Calculated properties

Q: What does r2SCAN+rVV10 give for a surface O atom (bonded to 2 Ir, and to B of the adsorbate; 0.3 Å above the adsorbate-free surface's top heavy atom) beside intact adsorbed BF3 on Ir(111), with a quarter layer of O in fcc hollows (2×2) (coverage 0.98 per nm²) (remark: a bond of the surface opens)?
A: The min. O-Ir bond distance is 2.07 Å, the O-Ir bond length (max) is 2.08 Å and the oxygen–boron bond distance to the adsorbate is 1.50 Å.

Q: What does r2SCAN+rVV10 give for a surface O atom (bonded to 3 Ir; 2.4 Å below the surface's top heavy atom; one of 6 alike) of bare IrO₂(110) surface (remark: the thin slab distorts)?
A: The min. O-Ir bond distance is 1.95 Å and the O-Ir bond length (max) is 2.00 Å.